Computed values

Compound  System  Method  Remark  log10(k_des/s⁻¹) at 200 °C  log10(k_des/s⁻¹) at 300 °C  log10(k_des/s⁻¹) at 400 °C
AlHI2 adsorbed on the (100) facet of NiAl with Al as the terminating layer  -  detailed balance with unit sticking on r²SCAN+rVV10//rev-vdW-DF2  the same calculation in rev-vdW-DF2 missed its lab check on binding energies  -14.9  -9.4  -5.5
CO2 adsorbed on the (10-11) facet of Ni2Al3 with Al as the terminating layer  -  detailed balance with unit sticking on optB88-vdW//rev-vdW-DF2  the same calculation in rev-vdW-DF2 missed its lab check on binding energies  -4.4  -0.7  1.8
dmbd adsorbed on Al/Ru-terminated RuAl(110)  dmbd: 2,3-dimethylbutadiene  detailed balance with unit sticking on RPBE//rev-vdW-DF2  the same calculation in rev-vdW-DF2 missed its lab check on binding energies  10.7  12.0  12.9
AlH(CH3)2 adsorbed on Al/Cu-terminated θ-CuAl2(101)  -  detailed balance with unit sticking on rev-vdW-DF2  this method missed its lab check on binding energies  3.1  5.5  7.1